a (10-11)-oriented intermetallic CoCu6 surface (#166) (10.8 Å thick film) was studied in r2SCAN meta-GGA, where its electronic DOS in a window of about ±0.2 eV centered on the Fermi energy equals 0.381 states/eV per atom, its spin polarization near the Fermi level equals -26.27 % and its highest spin moment of any atom equals 1.961 Bohr magnetons. A thin film exposing the (11-20) face of MgZn2P2 (magnesium zinc phosphide) (about 8 Å thick, orientation given in the ordered crystal's axes, with copper in place of the outermost zinc) was studied in DFT (PBEsol), where its electronic DOS in a window of about ±0.2 eV centered on the Fermi energy equals 0.403 states/eV per atom.